Calculated properties

* HfO2(001) (monoclinic, aminated, 3.8 bridging NH2 + 3.8 bridging OH per nm²), surface Hf atom (bonded to 5 O, and to 2 O of the adsorbate; 1.3 Å below the adsorbate-free surface's top heavy atom) beside reacted CO2 (turned into CH2NO2 (with NH2 from the slab, on Hf)), surface coverage 0.95 nm⁻²: r2SCAN ΔSCF on r2SCAN+rVV10 geometries (remark: its lab check passed, but had no case like this; the surface is metastable, as it has a lower form; other products may be lower; less sure for a transition metal in a compound) core-level Hf 4f7/2 binding-energy shift (relative to the substrate's own line) -0.01 eV, initial-state part of the Hf 4f7/2 shift (relative to the substrate's own line) -0.18 eV, final-state (screening) part of the Hf 4f7/2 shift (relative to the substrate's own line) 0.17 eV